Simulation summary

crystal, case, functional, remark, quadrupole coupling C_Q of ⁷¹Ga [MHz]
amorphous InGaZnO4 (a-InGaZnO4), "Ga atom (bonded to 4 O; 3.28 Å from the defect) at interstitial H (charge -1; as a hydroxyl; nearest metals Zn at 2.3 Å, Zn at 2.5 Å, Zn at 2.6 Å, In at 2.7 Å and Ga at 3.3 Å)", HSE06 on r2SCAN geometries, "such values missed their lab check; a learned potential made the glass; it may ionize in a larger cell; metals trap two of the electrons, and in HSE06 such forms are almost never as stable as charge +1", -18.0